Computed values

| compound | system | functional | remark | Fermi level above the amorphous InGaZnO$_{4}$ VBM at which charge states +4 and +3 have equal formation energy [eV] |
|---|---|---|---|---|
| N-decorated O vacancy near the interface of amorphous SiO$_{2}$ on amorphous InGaZnO$_{4}$ | 1.3 Å into the a-InGaZnO$_{4}$ from interface 1 | HSE06 | one site in one model; one charge is only metastable; the glass itself may hold the carrier; the passivant doesn't stay bonded at the defect; includes a wider rearrangement of the stack; an unsure charge correction; this method missed its lab check | 2.68 |